C₁₂H₁₂IN₃O (P-1) was studied in r2SCAN+rVV10, where its a-axis hole effective mass equals 1.4 m_0 and its effective hole mass along a direction 13 degrees from the crystallographic b axis equals 26 m_0.
Within DFT (r2SCAN), Cu₂RhMg₆ (P-3m1) is found to have a ratio of absorption cross-section to particle volume for a small sphere suspended in water at wavelengths of 400 to 700 nm of 16 μm²/μm³ and a ratio of absorption cross-section to particle volume for a small sphere suspended in water at wavelengths of 700 to 1350 nm of 4.2 μm²/μm³.
Within DFT (r2SCAN), GaScCa₂Se₅ (Cmc2₁) is found to have an average atomic basin volume of calcium from Bader analysis of 14.4 Å³, an average atomic basin volume of scandium from Bader analysis of 10.8 Å³, an average atomic basin volume of gallium from Bader analysis of 13.6 Å³ and an average atomic basin volume of selenium from Bader analysis of 32.8 Å³.
Within DFT (r2SCAN), ZnNi₅Sc₆ (Cmmm) is found to have an elastic constant C11 of 173 GPa, an elastic constant C12 of 74.4 GPa, an elastic constant C13 of 82.7 GPa, an elastic constant C22 of 173 GPa, an elastic constant C23 of 81.2 GPa and an elastic constant C33 of 168 GPa.
Within DFT (r2SCAN), Pt₄CoLa₇ (Cm) is found to have a 5d-projected local density of states at the Fermi level per eV per lanthanum atom of 0.80, a 4f-projected local density of states at the Fermi level per eV per lanthanum atom of 0.087, a 3d-projected local density of states at the Fermi level per eV per cobalt atom of 0.22 and a 5d-projected local density of states at the Fermi level per eV per platinum atom of 0.073.
anti-ThCr2Si2-type BiEr₂O₂ was studied in DFT (r2SCAN), where its optical reflectivity R at 450 nm equals 15 %, its optical reflectivity R at 550 nm equals 51 %, its optical reflectivity R at 633 nm equals 66 % and its optical reflectivity R at 650 nm equals 67 %.
Within r2SCAN+U, TiSc₂MnO₆ (R3) is found to have an energy separation to the next valence band of the same spin of 0.00 eV.
Na4CuTeO6 (C2/c) was studied in r2SCAN+U, where its Cu local moment equals 0.66 μ_B.